First-principles data

Task: estimate the r2SCAN on r2SCAN+rVV10 geometries result for a free-standing (110) slab of monoclinic (P21/c) HfO$_2$ with 8 cation layers (with 2 H2O taken up on each face per 38 Å² cell) (remark: the same calculation in r2SCAN+rVV10 missed its lab check).
Answer: γ$_{surf}$ (mean of both faces, relative to the crystal and free H2O at 0 K) 0.2 J m-2 and binding energy per adsorbed H$_2$O relative to the pristine film (negative for favorable binding) -1.746 eV

Task: estimate the r2SCAN on r2SCAN+rVV10 geometries result for a substrate-free ZrO$_2$ film 4 cation layers thick, cut parallel to the (111) plane of the non-polar Pbcn crystal (indexed on a 5.0 × 5.6 × 5.2 Å cell, bare) (remark: not checked against measurements; the Pbcn crystal isn't quite a minimum; it may have no barrier to the lower form; only metastable).
Answer: γ$_{surf}$ (mean of both faces) 1.3 J m-2, total energy relative to the bulk m-phase (P21/c) 623.9 meV per cation and absolute vacuum-level difference between the two surfaces 0.00 eV

Task: estimate the HSE06 on r2SCAN+rVV10 geometries result for a free-standing (100) film of 5 cation layers cut from rock salt (Fm-3m) ZnO (bare) (remark: not checked against measurements).
Answer: γ$_{surf}$ (mean of both faces) 0.7 J m-2, E$_{rel}$ (ref. bulk WZ, P63mc) 413.5 meV per cation, energy of the crystal that it was cut from relative to the bulk wurtzite (P63mc) phase 265.5 meV per cation and absolute vacuum-level difference between the two surfaces 0.01 eV

Task: estimate the optB88-vdW//rev-vdW-DF2 result for a (1 1 1)-oriented IrAl surface in Pm$\bar{3}$m, no. 221 (outer planes as cut: Al/Ir/Al/Ir at depths of 0.0/0.9/1.7/2.6 Å) (remark: not checked against measurements).
Answer: γ$_{surf}$ (at mid-range chemical potentials) 1.8 J m-2

Task: estimate the one-shot HSE06 on r2SCAN+rVV10 orbitals and geometries result for a freestanding MgO thin film with (110) surfaces and 10 cation layers derived from the Fm-3m rocksalt structure (bare) (remark: not checked against measurements).
Answer: γ$_{surf}$ (mean of both faces) 2.4 J m-2 and energy relative to the bulk rock salt (Fm-3m) phase 372.9 meV per cation

Q: What does optB88-vdW//rev-vdW-DF2 give for the (011) surface of ZrSi2 in Cmcm (outer planes as cut: Si2/Zr/Si/Si at depths of 0.0/0.5/0.7/1.1 Å, axes: 3.7 × 14.8 × 3.7 Å) (remark: not checked against measurements; the surface reconstructs far from this termination)?
A: The γ$_{surf}$ (at mid-range chemical potentials) is 1.6 J m-2.

Q: What does PBEsol on r2SCAN+rVV10 geometries give for a free-standing (001)-cut membrane of rutile-structured TiO$_2$ (P42/mnm) comprising 10 cationic layers (2×2 cell, with 4 H2O taken up on each face per 84 Å² cell) (remark: the same calculation in r2SCAN+rVV10 missed its lab check)?
A: The γ$_{surf}$ (mean of both faces, relative to the crystal and free H2O at 0 K) is 0.3 J m-2 and the binding energy per adsorbed H$_2$O relative to the pristine film (negative for favorable binding) is -1.347 eV.

Task: estimate the optB88-vdW//rev-vdW-DF2 result for the (201) surface of PdAl in P213 (outer planes as cut: Al/Al/Pd/Pd at depths of 0.0/0.3/0.5/0.7 Å) (remark: not checked against measurements).
Answer: γ$_{surf}$ 1.9 J m-2

Q: What does r2SCAN+rVV10 give for a free-standing (011) slab of monoclinic (P21/c) Hf$_{0.5}$Zr$_{0.5}$O$_2$ with 8 cation layers (Hf and Zr in alternate planes, with 3 × (O replaced by NH) on each face per 38 Å² cell) (remark: not checked against measurements)?
A: The γ$_{surf}$ (mean of both faces, relative to the crystal and free NH3 and H2O at 0 K) is 3.1 J m-2, the formation energy relative to bulk monoclinic P21/c and gas-phase NH$_3$ and H$_2$O at 0 K is 912.5 meV per cation and the ΔE per O → NH substitution vs. the bare slab (NH$_3$ in, H$_2$O out, negative if favorable) is 0.956 eV.

Q: What does r2SCAN+rVV10//rev-vdW-DF2 give for a (1 0 1)-oriented zirconium trialuminide surface in I4/mmm, no. 139 (outer planes as cut: Al/Al/Al/Zr at depths of 0.0/0.5/1.0/1.5 Å, axes: 4.0 × 4.0 × 17.3 Å) (remark: not checked against measurements)?
A: The γ$_{surf}$ (at mid-range chemical potentials) is 2.1 J m-2.

Q: What does r2SCAN on r2SCAN+rVV10 geometries give for a β-Ga$_2$O$_3$(001) slab in vacuum (3 cation layers, bulk space group C2/m) (indexed on a 12.2 × 3.0 × 5.8 Å cell, bare) (remark: not checked against measurements; it may have no barrier to the lower form; only metastable)?
A: The γ$_{surf}$ (mean of both faces) is 1.7 J m-2, the energy relative to the bulk β (C2/m) phase is 652.8 meV per cation and the absolute vacuum-level difference between the two surfaces is 0.10 eV.

Task: estimate the r2SCAN+rVV10 result for a freestanding (001)-oriented film of θ-phase Al$_2$O$_3$ (C2/m, 6 cation layers thick) (indexed on a 11.8 × 2.9 × 5.6 Å cell, 2×1 cell, with 1 × (O replaced by 2 Cl) on each face per 34 Å² cell) (remark: not checked against measurements).
Answer: γ$_{surf}$ (mean of both faces, relative to the crystal and free HCl and H2O at 0 K) 1.3 J m-2, energy relative to the bulk α (corundum, R-3c) phase and free HCl and H2O at 0 K 311.4 meV per cation, energy of the crystal that it was cut from relative to the bulk α (corundum, R-3c) phase 76.9 meV per cation, substitution energy per O replaced with 2 Cl, relative to the clean slab, with HCl as reactant and H$_2$O as by-product (negative if exothermic) -3.005 eV, absolute vacuum-level difference between the two surfaces 0.00 eV and ionisation potential shift relative to the clean slab (measured from the bulk valence band maximum, averaged over the two faces) 0.43 eV

Measurements on Ta (bcc, Im-3m) find a mean surface energy of 2.8 J/m².
Task: estimate the PBEsol result for a (1 1 0)-oriented elemental tantalum surface in Im$\bar{3}$m, no. 229 (unreconstructed) (remark: not checked against measurements).
Answer: γ$_{surf}$ 2.6 J m-2

Q: What does rev-vdW-DF2 give for a (1 0 2)-oriented nickel monosilicide surface in Pnma, no. 62 (outer planes as cut: Ni/Si/Ni/Si2 at depths of 0.0/0.5/0.6/0.9 Å, axes: 5.2 × 3.4 × 5.6 Å) (remark: not checked against measurements)?
A: The γ$_{surf}$ is 2.1 J m-2.

Q: What does RPBE//rev-vdW-DF2 give for the (111) surface of CuAl2 in I4/mcm (outer planes as cut: Al/Al2/Al/Cu2 at depths of 0.0/0.6/1.2/1.4 Å, axes: 6.0 × 6.0 × 4.9 Å) (remark: not checked against measurements)?
A: The γ$_{surf}$ (at mid-range chemical potentials) is 1.1 J m-2.

Q: What does r2SCAN+rVV10//rev-vdW-DF2 give for the (110) surface of Mo3Si in Pm-3n (outer planes as cut: Mo2/Mo2/Si2/Mo2 at depths of 0.0/0.9/1.7/2.6 Å) (remark: not checked against measurements)?
A: The γ$_{surf}$ (at mid-range chemical potentials) is 3.8 J m-2.